Simulation summary

ωB97X-D3(BJ) run on the transition state of the gas-phase oxygen transfer VOCl3 + CO → VCl3 + CO2, singlet path (remark: spin-contaminated) finished: r(V–O) for the bond being broken = 1.67 Å, V-O Mayer bond order (breaking bond) = 1.40, length of the forming C–O bond = 1.70 Å, MBO(C···O) for the bond being formed = 0.50